{"compound": "Sc4Rh3Pd", "space_group": "P4/mmm, No. 123", "method": "r2SCAN", "colour CIELAB (L*)": 73, "colour CIELAB (a*)": 7, "colour CIELAB (b*)": 21, "colour CIELAB (C*)": 22}